Computed values

## aqueous oxidation of the Si-Si bond of SiH2-Si on an edge of a ten-atom cage cut from silicon and capped with H, as on a (100) face (a cluster model of silicon) by peracetic acid, 3 further explicit waters, etchant at 1 mol/L, one-step oxidation
ωB97M-V/SMD//B3LYP-D4 results
remark: this method missed its lab check
reactant-complex free energy at 25 °C, referenced to the free reactants: 23.4 kJ mol⁻¹
Gibbs energy of the transition state relative to the separated reactants (2 Si-O bonds form, Si-Si breaks, O-O breaks and H transfer, 25 °C): 120.6 kJ/mol
ΔG of the product complex vs. separated reactants (25 °C): -445.3 kJ mol⁻¹

## aqueous-phase Si–C scission by F⁻ in the Si(OH)3-CH2SiH3 cluster model of SiC or SiCO, 1 further explicit water, etchant at 1 mol/L, associative path
ωB97M-V/SMD//B3LYP-D4 results
remark: this method missed its lab check; with so few waters the separated reactants lie too high, so the etchant seems too reactive
reactant-complex free energy at 25 °C, referenced to the free reactants: -11.3 kJ mol⁻¹
Gibbs energy of activation Δ‡G for TS1 measured from the isolated reactants (formation of the Si-F bond, 25 °C): 10.6 kJ mol⁻¹
Gibbs energy of the addition intermediate at 25 °C measured from the isolated reactants: 1.2 kJ mol⁻¹
Gibbs energy at 25 °C of the second transition state, where the Si–C bond is cleaved and hydrogen is transferred, referenced to infinitely separated reactants: 92.2 kJ mol⁻¹
ΔG of the product complex vs. separated reactants (25 °C): -81.0 kJ mol⁻¹

## hydrolytic Si–O bond scission in water for the SiH(OH)2–OSiH3 cluster model of hydrogen silsesquioxane (HSQ), 3 further explicit waters, in pure water, associative path
r²SCAN-D4/SMD//B3LYP-D4 results
remark: this method missed its lab check
reactant-complex free energy at 25 °C, referenced to the free reactants: 6.3 kJ mol⁻¹
Gibbs energy of the addition intermediate at 25 °C measured from the isolated reactants: 68.8 kJ mol⁻¹
ΔG of the product complex vs. separated reactants (25 °C): 17.3 kJ mol⁻¹

## the aqueous cleavage of the Si-O bond of SiF3-OSiH3 (a cluster model of SiO2) by HF2⁻ with NH4⁺, 3 further explicit waters, etchant at 1 mol/L, its parts already together, associative path
PBE0-D3(BJ)/SMD//B3LYP-D4 results
remark: this method missed its lab check
reactant-complex free energy at 25 °C, referenced to the free reactants: 24.1 kJ mol⁻¹
ΔG_TS1 referenced to the separate reactants (Si–F bond making and H transfer, T = 25 °C): 29.1 kJ mol⁻¹
relative free energy ΔG of the adduct IM1 at 25 °C (separated reactants taken as zero): -12.3 kJ mol⁻¹
G_rel of TS2 (Si–F forming, 3 × H transfer, 25 °C, zero at isolated reactants): 12.7 kJ mol⁻¹
ΔG(IM2) relative to isolated reactants (adduct, T = 25 °C): -24.5 kJ mol⁻¹
TS3 free energy vs. free reactants (Si-O bond rupture, 25 °C): -7.4 kJ mol⁻¹

## aqueous cleavage of the Zn-O bond of Zn(OH)(H2O)2-OZn(OH)(H2O)2 (a cluster model of an oxide of In, Ga, Zn or Sn, such as IGZO or ITO) by oxalic acid, 3 further explicit waters, etchant at 1 mol/L, a path on which the metal first binds the new group
ωB97M-V/SMD//B3LYP-D4 results
remark: this method missed its lab check; includes the metal's uptake of water; the metal may hold too few waters; forms with a further bridge, which can be much lower, were left out
reactant-complex free energy at 25 °C, referenced to the free reactants: -73.4 kJ mol⁻¹
Gibbs energy of activation Δ‡G for TS1 measured from the isolated reactants (formation of the Zn-O bond, 25 °C): -66.2 kJ mol⁻¹
ΔG of the first intermediate (bond unbroken, new non-aqua ligand on the metal) vs. separated reactants at 25 °C: -84.6 kJ mol⁻¹
ΔG_TS2 relative to the free reactants (Zn-O bond forming, T = 25 °C): -75.5 kJ mol⁻¹
Gibbs energy of the 2nd intermediate with respect to the infinitely separated reactants at 25 °C (bond retained, new group other than water coordinated to the metal): -104.2 kJ mol⁻¹
TS3 free energy vs. free reactants (Zn-O bond rupture, 25 °C): -75.2 kJ mol⁻¹

## Ge-F bond breaking in Ge(OH)3-F (etchant: HCl, solvent: water), 3 further explicit waters, etchant at 1 mol/L, its parts already together, associative path
ωB97M-V/SMD//B3LYP-D4 results
remark: this method missed its lab check
reactant-complex free energy at 25 °C, referenced to the free reactants: 15.0 kJ mol⁻¹
Gibbs energy of activation Δ‡G for TS1 measured from the isolated reactants (formation of the Ge-Cl bond, 25 °C): 17.6 kJ mol⁻¹
Gibbs energy of the addition intermediate at 25 °C measured from the isolated reactants: 5.9 kJ mol⁻¹
free-energy change from the separated reactants to the second transition state (Ge–F bond scission accompanied by hydrogen transfer) at 25 °C: 28.6 kJ mol⁻¹
ΔG of the product complex vs. separated reactants (25 °C): 12.4 kJ mol⁻¹

## reaction of the OH⁻ anion with Ti(OH)3–OTi(OH)3 (model compound for TiO2) that cleaves the Ti–O linkage in water, 3 further explicit waters, etchant at 1 mol/L, hydrolysis
ωB97M-V/C-PCM//B3LYP-D4 results
remark: this method missed its lab check; includes the metal's uptake of water; the metal may hold too few waters; forms with a further bridge, which can be much lower, were left out
reactant-complex free energy at 25 °C, referenced to the free reactants: -50.6 kJ mol⁻¹
ΔG‡ (Ti–O cleavage, 25 °C, vs. separated reactants): -16.6 kJ mol⁻¹
ΔG of the product complex vs. separated reactants (25 °C): -27.1 kJ mol⁻¹

## Ge–Si oxidation by H2O2(aq) in SiGe modeled as the Ge(SiH3)F2-SiH3 cluster, 3 further explicit waters, etchant at 1 mol/L, multistep oxidation
LC-ωPBE-D3(BJ)/SMD//B3LYP-D4 results
remark: this method missed its lab check
reactant-complex free energy at 25 °C, referenced to the free reactants: 27.8 kJ mol⁻¹
Gibbs energy of the first transition state relative to the separated reactants (Si-O forms, Ge-Si breaks and H transfer, 25 °C): 66.4 kJ/mol
free-energy change at 25 °C from the separated reactants to the intermediate with the bond broken and the site left vacant: 57.8 kJ mol⁻¹
Gibbs energy of the second transition state relative to the separated reactants (Ge-O forms, O-O breaks and H transfer, 25 °C): 110.5 kJ/mol

## aqueous reaction Ti(OH)3-OSi(OH)3 + F⁻ (Ti–O cleavage, Ti silicate cluster model), 3 further explicit waters, etchant at 1 mol/L, a path on which the metal first binds the new group
ωB97M-V/SMD//B3LYP-D4 results
remark: this method missed its lab check; includes the metal's uptake of water; the metal may hold too few waters; forms with a further bridge, which can be much lower, were left out
reactant-complex free energy at 25 °C, referenced to the free reactants: -0.7 kJ mol⁻¹
Gibbs energy of activation Δ‡G for TS1 measured from the isolated reactants (formation of the Ti-F bond, 25 °C): 12.8 kJ mol⁻¹
ΔG of the first intermediate (bond unbroken, new non-aqua ligand on the metal) vs. separated reactants at 25 °C: -25.3 kJ mol⁻¹
ΔG‡ of TS2 (2 H transfers) measured from the separated reactants at 25 °C: 20.7 kJ mol⁻¹
Gibbs energy of the 2nd intermediate with respect to the infinitely separated reactants at 25 °C (bond retained, new group other than water coordinated to the metal): 3.1 kJ mol⁻¹
TS3 free energy vs. free reactants (Ti-O bond rupture, 25 °C): 9.4 kJ mol⁻¹

## Ge–Ge bond scission in the Ge model cluster GeH(GeH3)2–GeH3 by F⁻(aq), 3 further explicit waters, etchant at 1 mol/L, direct path with no adduct
r²SCAN-D4/SMD//B3LYP-D4 results
remark: this method missed its lab check
reactant-complex free energy at 25 °C, referenced to the free reactants: 34.2 kJ mol⁻¹
relative Gibbs free energy of TS1 (Ge-F bond making, Ge-Ge bond breaking, 25 °C, separated reactants = 0): 145.7 kJ mol⁻¹
ΔG(INT) relative to isolated reactants (bond cleaved, new group on central atom, T = 25 °C): 138.2 kJ mol⁻¹
Gibbs energy change from the separated reactants to transition state 2 (formation of the Ge–O bond accompanied by hydrogen transfer) at 25 °C: 149.6 kJ mol⁻¹
ΔG of the product complex vs. separated reactants (25 °C): 78.2 kJ mol⁻¹

## reaction of HF with Ge(GeH3)(SiH3)(OH)–SiH3 (model compound for SiGe) that cleaves the Ge–Si linkage in aqueous solution, 3 further explicit waters, etchant at 1 mol/L, direct path with no adduct
ωB97M-V/C-PCM//B3LYP-D4 results
remark: this method missed its lab check
reactant-complex free energy at 25 °C, referenced to the free reactants: 21.4 kJ mol⁻¹
free-energy barrier from the separated reactants at 25 °C for forming Ge–F and breaking Ge–Si with 2 H transfers: 166.2 kJ mol⁻¹
ΔG of the product complex vs. separated reactants (25 °C): -1.6 kJ mol⁻¹

## aqueous cleavage of the In-O bond of In(OH)2(H2O)-OSn(OH)3 (a cluster model of an oxide of In, Ga, Zn or Sn, such as IGZO or ITO) by HF with H3O⁺, 3 further explicit waters, etchant at 1 mol/L, its parts already together, a path on which the metal first binds the new group
LC-ωPBE-D3(BJ)/SMD//B3LYP-D4 results
remark: this method missed its lab check; includes the metal's uptake of water; the metal may hold too few waters; forms with a further bridge, which can be much lower, were left out
reactant-complex free energy at 25 °C, referenced to the free reactants: -152.9 kJ mol⁻¹
Gibbs energy of activation Δ‡G for TS1 measured from the isolated reactants (formation of the In-F bond, 25 °C): -114.8 kJ mol⁻¹
Gibbs energy with respect to the infinitely separated reactants of the intermediate with the bond intact and a new group other than water coordinated to the metal at 25 °C: -169.5 kJ mol⁻¹
Gibbs free energy of TS2 (In–O bond cleavage) relative to the separated reactants at 25 °C: -119.1 kJ mol⁻¹
ΔG of the product complex vs. separated reactants (25 °C): -152.1 kJ mol⁻¹